## gas-phase ion-pair formation e⁻ + InMeI2 → InMeI⁺ + I⁻ + e⁻
r2SCAN-D4//ωB97X-D3(BJ) results
remark: not checked against measurements
thermochemical threshold at 0 K: 6.52 eV